Computed values

Calculations on the reaction Ge-Ge + CH3OH → Ge-OCH3 + H-Ge of one molecule with one Ge-Ge bond in non-crystalline GeSe (at one 2.6 Å bond picked as typical, with the attacked Ge bonded to 3 Se and 1 Ge, and the leaving Ge to 2 Se and 1 Ge at angles of 94° and 103° to the bond, before the molecule comes) with r2SCAN+rVV10 (remark: a learned potential made the glass) yield a net charge on the attacked Ge by Bader partitioning of 0.64 e and a Bader charge on the leaving Ge atom of 0.52 e.